First-principles data

## La2NiMnO6 in C2, #5
r2SCAN+U results
density: 6.95 g/cm³
energy above competing phases: 31 meV/atom

## RbNiO2 in I-42d, #122
DFT (r2SCAN) results
energy of formation: -1.2 eV per atom

## Ti3VN4 in I4/mmm
DFT (r2SCAN) results
bulk modulus: 285 GPa

## NaZr2TiSe6 in P-31m, #162, double counting: fixed, bands: pbesol, kelvin: 600
PBEsol+DMFT at 600 K with a fixed double counting results
magnetic ions' share of the states at the poorer edge of the gap by DMFT, taken as 0 if there is no gap or a wide band sets it: 0.00 %

## Zr2TiC3 in P-3m1, #164
DFT (r2SCAN) results
computed band gap: 0.0 eV

## PNTe in P-1, #2
r2SCAN+rVV10 results
energy of formation: -0.1 eV per atom

## Co2FeSe3 in P21/m, #11
r2SCAN+rVV10 results
volume: 20 Å³ per atom

## Cu3SiO5 in C2
DFT (r2SCAN) results
energy of formation: -1.5 eV per atom

## Be4BN in I41/amd, #141
DFT (r2SCAN) results
volume: 7 Å³ per atom

## Fe3TaSe5 in P21/m, #11
r2SCAN+rVV10 results
volume: 21 Å³ per atom

## La2Ni2Se5 in Pnma, #62
r2SCAN+rVV10 results
net moment: 0.0 μB per atom

## Cu3AlO6 in Pmmn
DFT (r2SCAN) results
net moment: 0.0 μB per atom